DFT results

Q: What does r²SCAN+U+rVV10 give for ScCuTlBr6 (C2)?
A: The per-atom electron population of the occupied Br(4p) states is 5.4 and the occupied Br 4p band center relative to the valence band maximum is -1.93 eV.

Task: estimate the r2SCAN result for Sn8Au3Sr3 (C2/m).
Answer: per-atom electron population of the occupied Au(5d) states 9.7, EF-referenced center of mass of the occupied Au 5d partial DOS -4.94 eV, per-atom electron population of the occupied Sn(5s) states 1.6, EF-referenced center of mass of the occupied Sn 5s partial DOS -7.25 eV, per-atom electron population of the occupied Sn(5p) states 2.9 and EF-referenced center of mass of the occupied Sn 5p partial DOS -3.12 eV

Task: estimate the r2SCAN result for Pd2Ni2Zr2HfAs4 (Pm).
Answer: per-atom electron population of the occupied Hf(5d) states 3.1, EF-referenced center of mass of the occupied Hf 5d partial DOS -3.25 eV, per-atom electron population of the occupied Zr(4d) states 3.1, EF-referenced center of mass of the occupied Zr 4d partial DOS -3.09 eV, per-atom electron population of the occupied Ni(3d) states 8.9 and EF-referenced center of mass of the occupied Ni 3d partial DOS -2.36 eV

Task: estimate the r2SCAN result for Ir6RuTi (P4/mmm).
Answer: per-atom electron population of the occupied Ti(3d) states 2.8, EF-referenced center of mass of the occupied Ti 3d partial DOS -2.81 eV, per-atom electron population of the occupied Ru(4d) states 7.2, EF-referenced center of mass of the occupied Ru 4d partial DOS -3.47 eV, per-atom electron population of the occupied Ir(5d) states 7.8 and EF-referenced center of mass of the occupied Ir 5d partial DOS -3.74 eV

Task: estimate the r²SCAN+rVV10 result for PuGdBr6 (C2).
Answer: per-atom electron population of the occupied Br(4p) states 5.3 and occupied Br 4p band center relative to the valence band maximum -2.77 eV

Q: What does r²SCAN+rVV10 give for YGdH2Br4 (P-6m2)?
A: The per-atom electron population of the occupied Gd(5d) states is 1.9, the per-atom electron population of the occupied Gd(4f) states is 7.1, the occupied Gd 4f band center relative to the valence band maximum is -3.73 eV, the per-atom electron population of the occupied Y(4d) states is 1.8, the per-atom electron population of the occupied H(1s) states is 1.2 and the occupied H 1s band center relative to the valence band maximum is -2.22 eV.

Task: estimate the r2SCAN result for GaMgSc2N (P4/mmm).
Answer: per-atom electron population of the occupied Sc(3d) states 1.7, EF-referenced center of mass of the occupied Sc 3d partial DOS -2.43 eV, per-atom electron population of the occupied Ga(4s) states 1.3, EF-referenced center of mass of the occupied Ga 4s partial DOS -6.40 eV, per-atom electron population of the occupied Ga(4p) states 3.1 and EF-referenced center of mass of the occupied Ga 4p partial DOS -1.73 eV

Q: What does r2SCAN give for NiSc6Se2 (P-62m)?
A: The per-atom electron population of the occupied Sc(3d) states is 2.0, the EF-referenced center of mass of the occupied Sc 3d partial DOS is -1.50 eV, the per-atom electron population of the occupied Ni(3d) states is 8.8, the EF-referenced center of mass of the occupied Ni 3d partial DOS is -2.44 eV, the per-atom electron population of the occupied Se(4p) states is 4.7 and the EF-referenced center of mass of the occupied Se 4p partial DOS is -5.11 eV.

Task: estimate the r²SCAN+rVV10 result for Y5BTe4 (I4).
Answer: per-atom electron population of the occupied Te(5p) states 4.6 and EF-referenced center of mass of the occupied Te 5p partial DOS -4.22 eV

Task: estimate the r²SCAN+rVV10 result for MgBa2AsP (Cmc2_1).
Answer: per-atom electron population of the occupied Ba(5p) states 6.0, occupied Ba 5p band center relative to the valence band maximum -13.05 eV, per-atom electron population of the occupied As(4s) states 1.8, occupied As 4s band center relative to the valence band maximum -9.18 eV, per-atom electron population of the occupied As(4p) states 5.0 and occupied As 4p band center relative to the valence band maximum -1.18 eV

Q: What does r2SCAN give for GaZnBaF7 (P2_1/c)?
A: The per-atom electron population of the occupied Ba(5p) states is 5.9, the occupied Ba 5p band center relative to the valence band maximum is -9.10 eV, the per-atom electron population of the occupied Zn(3d) states is 10, the occupied Zn 3d band center relative to the valence band maximum is -2.57 eV, the per-atom electron population of the occupied Ga(4s) states is 0.4 and the occupied Ga 4s band center relative to the valence band maximum is -5.78 eV.

Q: What does r²SCAN+rVV10 give for GaInCa2Te5 (Cmc2_1)?
A: The per-atom electron population of the occupied Te(5s) states is 1.8, the occupied Te 5s band center relative to the valence band maximum is -10.65 eV, the per-atom electron population of the occupied Te(5p) states is 4.7 and the occupied Te 5p band center relative to the valence band maximum is -2.05 eV.

Task: estimate the r2SCAN result for CaPtF6 (R-3).
Answer: per-atom electron population of the occupied Pt(5d) states 7.3, occupied Pt 5d band center relative to the valence band maximum -3.08 eV, per-atom electron population of the occupied F(2p) states 5.6 and occupied F 2p band center relative to the valence band maximum -3.35 eV

Q: What does r2SCAN give for LaNiRhGaP (P4/nmm)?
A: The per-atom electron population of the occupied La(5d) states is 2.2, the EF-referenced center of mass of the occupied La 5d partial DOS is -2.94 eV, the per-atom electron population of the occupied La(4f) states is 0.2, the EF-referenced center of mass of the occupied La 4f partial DOS is -1.99 eV, the per-atom electron population of the occupied Ni(3d) states is 8.9 and the EF-referenced center of mass of the occupied Ni 3d partial DOS is -1.91 eV.

Q: What does r2SCAN give for AlCoPa (P-62m)?
A: The per-atom electron population of the occupied Al(3p) states is 2.0 and the EF-referenced center of mass of the occupied Al 3p partial DOS is -2.80 eV.

Q: What does r²SCAN+rVV10 give for YCuSnTe3 (Cmcm)?
A: The per-atom electron population of the occupied Y(4d) states is 2.0, the per-atom electron population of the occupied Cu(3d) states is 9.8, the occupied Cu 3d band center relative to the valence band maximum is -2.33 eV, the per-atom electron population of the occupied Sn(5s) states is 1.9, the occupied Sn 5s band center relative to the valence band maximum is -6.32 eV and the per-atom electron population of the occupied Sn(5p) states is 1.7.